{"formula": "β-silicon nitride", "case": "boron-for-silicon substitution adjacent to a carbon-for-silicon substitution, overall spin moment 1 μB when the defect charge is -2, 0 μB when it is -3", "xc": "r2SCAN + one-dimensional multiphonon theory with HSE06 coupling", "remark": "the pair isn't bound at some charges; one vibration describes it poorly; from an extrapolated curve; other routes probably dominate; such values missed their lab check badly, and real capture can be far faster", "hole capture cross-section σp at 300 K via direct multiphonon emission, defect charge q = -3 before capture [cm²]": 2.9e-18}
{"formula": "corundum (alumina)", "case": "technetium-for-aluminum substitution, overall spin moment 2 μB when the defect charge is +2, 3 μB when it is +1", "xc": "DD-r2SCAN + one-dimensional multiphonon theory with HSE06 coupling", "remark": "such values missed their lab check badly, and real capture can be far faster", "hole capture cross-section σp at 300 K via direct multiphonon emission, defect charge q = +1 before capture [cm²]": 9.3e-19}
{"formula": "3C-silicon carbide", "sg": "F-43m, no. 216", "case": "manganese-for-silicon substitution, overall spin moment 3 μB when the defect charge is 0, 4 μB when it is -1", "xc": "DD-r2SCAN + one-dimensional multiphonon theory with HSE06 coupling", "remark": "from an extrapolated curve; other routes probably dominate; such values missed their lab check badly, and real capture can be far faster", "hole capture cross-section σp at 300 K via direct multiphonon emission, defect charge q = -1 before capture [cm²]": 2.3e-22}
{"formula": "m-hafnium oxide", "case": "carbon-for-oxygen substitution adjacent to a tin-for-hafnium substitution, O site type: 4 × Hf at mean 2.20 Å, spin polarization 2 μB at q = 0 and 1 μB at q = -1, metastable minimum used for q = 0", "xc": "HSE06 + one-dimensional multiphonon theory", "remark": "one charge is never the lowest (negative U); the host also self-traps holes; other routes probably dominate; such values missed their lab check badly, and real capture can be far faster", "hole capture cross-section σp at 300 K via direct multiphonon emission, defect charge q = -1 before capture [cm²]": 6.6e-24, "hole capture cross-section σp at 150 K via direct multiphonon emission, defect charge q = -1 before capture [cm²]": 1.1e-24, "hole capture cross-section σp at 450 K via direct multiphonon emission, defect charge q = -1 before capture [cm²]": 5.3e-23, "Cp (300 K, direct multiphonon capture, defect charge q = -1 before capture) [cm³/s]": 4.4e-17, "Ea of the hole-capture cross-section σp(T) around 300 K (initial charge state q = -1) [eV]": 0.11}
{"formula": "cubic Y2O3", "sg": "Ia-3", "case": "Sb on Y's site, on the Y site with 6 O neighbours at a mean 2.28 Å, net spin 1 μB at charge +1 and 0 μB at charge 0", "xc": "r2SCAN + one-dimensional multiphonon theory with HSE06 coupling", "remark": "one charge is never the lowest (negative U); the host also self-traps holes; depends on where the coupling is taken; such values missed their lab check badly, and real capture can be far faster", "hole capture cross-section σp at 300 K via direct multiphonon emission, defect charge q = 0 before capture [cm²]": 3e-16}
{"formula": "gallium nitride (GaN)", "case": "aluminum-for-gallium substitution adjacent to a vacant nitrogen site, overall spin moment 1 μB when the defect charge is +2, 0 μB when it is +1", "xc": "HISS + one-dimensional multiphonon theory with HSE06 coupling", "remark": "one charge is never the lowest (negative U); the pair isn't bound at some charges; such values missed their lab check badly, and real capture can be far faster", "hole capture cross-section σp at 300 K via direct multiphonon emission, defect charge q = +1 before capture [cm²]": 4.9e-19}
{"formula": "zinc oxide (ZnO)", "case": "arsenic-for-oxygen substitution, overall spin moment 2 μB when the defect charge is +1, 1 μB when it is 0", "xc": "r2SCAN + one-dimensional multiphonon theory with HSE06 coupling", "remark": "from an extrapolated curve; depends on where the coupling is taken; such values missed their lab check badly, and real capture can be far faster", "hole capture cross-section σp at 300 K via direct multiphonon emission, defect charge q = 0 before capture [cm²]": 7.2e-15}
{"formula": "β-gallium oxide", "case": "vanadium-for-gallium substitution, Ga site type: 4 × O at mean 1.84 Å, spin polarization 0 μB at q = +2 and 1 μB at q = +1, metastable minimum used for q = +1", "xc": "HISS + one-dimensional multiphonon theory with HSE06 coupling", "remark": "other routes probably dominate; such values missed their lab check badly, and real capture can be far faster", "direct multiphonon electron capture cross-section at 300 K, charge state +2 [cm²]": 8.6e-20}
{"formula": "gallium arsenide (GaAs)", "case": "tungsten in an interstitial position, overall spin moment 3 μB when the defect charge is +3, 2 μB when it is +2", "xc": "DD-r2SCAN + one-dimensional multiphonon theory with HSE06 coupling", "remark": "depends on where the coupling is taken; such values missed their lab check badly, and real capture can be far faster", "hole capture cross-section σp at 300 K via direct multiphonon emission, defect charge q = +2 before capture [cm²]": 2e-18}